Computed values

Cu<sub>2</sub>O (Pn-3m, #224), vacancy–magnesium complex (VCu–MgCu), in its lowest form at each charge by r2SCAN meta-GGA (remark: not checked against measurements) → defect relaxation volume for q = 0 -19.8 Å^3, lowest (most negative or least positive) strain derivative of the formation energy among defect orientations, (001) biaxial tension, q = 0 9 meV/%, biaxial strain coefficient of the defect formation energy ((001) plane, tensile positive), highest value over all orientations, charge state 0 101 meV/%, strain derivative of the defect formation energy for uniaxial stress along [110] (tensile strain positive), charge state 0, minimum over defect orientations -14 meV/%, highest slope of formation energy vs. tensile strain among defect orientations, uniaxial stress along [110], charge 0 55 meV/%
reaction ZrCl<sub>3</sub>(O<sub>2</sub>CH)(g) + e⁻ → ZrCl<sub>2</sub>(O<sub>2</sub>CH)(g) + Cl⁻(g) by CCSD(T)//ωB97X-D3(BJ) (remark: not checked against measurements) → 0 K thermochemical threshold energy 1.20 eV
lone hafnium adatom on suspended monolayer 1H-TaS<sub>2</sub> with one oxygen dopant replacing an S atom of the upper face by r²SCAN+rVV10 on rev-vdW-DF2 geometries (remark: this method missed its lab check; noisy, as this method makes the sheet falsely magnetic) → binding energy at the most stable site, relative to the free atom (positive = bound) 7.74 eV, E<sub>TS</sub> (through-sheet penetration, free atom = 0) -4.38 eV, most favourable site energy, adatom on the perfect sheet taken as zero -0.71 eV, energy difference between the penetration transition state and an adatom on the pristine sheet, positive if the transition state is higher 2.64 eV
interstitial hydrogen near the interface between Si<sub>3</sub>N<sub>4</sub> and Si(001), 0.4 Å into the amorphous Si3N4 from interface 1, bonded to 1 N at charge +1, bonded to 1 Si at charge -1 by HSE06 hybrid DFT (remark: one site in one model; its depth differs with its charge) → M<sub>tot</sub> (spin) for charge state +1 0.00 μB, minimum bond length at the H atom (H–N bond), charge state +1 1.021 Å, partial charge of the hydrogen atom from intrinsic atomic orbitals, charge state +1 0.33 e
a-In-Ga-O (cation ratio In:Ga = 1:2), Ga atom (bonded to 4 O; 2.75 Å from the defect) at interstitial H (charge +1; as a hydroxyl; nearest metals Ga at 2.6 Å, Ga at 2.6 Å, Ga at 2.7 Å, Ga at 3.1 Å and In at 3.3 Å) by r2SCAN meta-GGA (remark: not checked against measurements; a learned potential made the glass; includes a lasting rearrangement of the glass; without the cell's charged background, about 0.2 eV higher per unit of positive charge; with the core hole its sign may differ) → Ga 1s XPS binding energy shift (initial-state approximation) referenced to the mean of all Ga sites in the defect-free film 0.32 eV, defect-induced initial-state shift in the Ga 1s binding energy of the same atom 0.23 eV
amorphous InGaZnO_x (In/Ga/Zn molar ratio 1/2/1), H atom (neighbours Ga at 1.56 Å (which has 3 O); nearest O at 2.73 and 2.87 Å) at an O vacancy holding one H (charge 0; as H on metal; the missing O was bonded to 1 In and 2 Ga; nearest metals Ga at 1.8 Å, Ga at 2.3 Å, Ga at 3.1 Å, In at 3.4 Å and Ga at 3.5 Å) by r2SCAN meta-GGA (remark: not checked against measurements; a learned potential made the glass; this form is never the stable one in HSE06) → isotropic ¹H HFCC 13.4 MHz, smallest-magnitude principal value of the ¹H hyperfine tensor 10.9 MHz, intermediate-magnitude principal value of the ¹H hyperfine tensor 11.2 MHz, ¹H hyperfine interaction along the principal axis of strongest coupling 18.1 MHz
Al(C<sub>2</sub>H<sub>5</sub>)<sub>3</sub>(ads) on (Al,Sc)-terminated Al<sub>3</sub>Sc(111) with Br preadsorbed at 6.9 nm⁻², 1.16 nm² cell by rev-vdW-DF2 (remark: this method missed its lab check on clean surfaces) → chemisorption or physisorption energy (negative if bound) -0.61 eV
3C-SiC (F-43m), Cu on C's site, charge +2, 1 unpaired electron, no free-carrier scattering by HSE06 (partly with r²SCAN force constants) + T-matrix and Boltzmann transport (remark: the same calculation in r2SCAN missed its lab check on dopants that give free carriers; the defect's scattering is probably a little low; leaves out scattering by the defect's spin or reorientation; may not be converged in the phonon mesh; rough, as its electronic state depends on the k-points) → defect density required to reduce the lattice thermal conductivity by 10% at 300 K 1.5e+18 cm^-3, defect density required to reduce the lattice thermal conductivity by 50% at 300 K 2.5e+19 cm^-3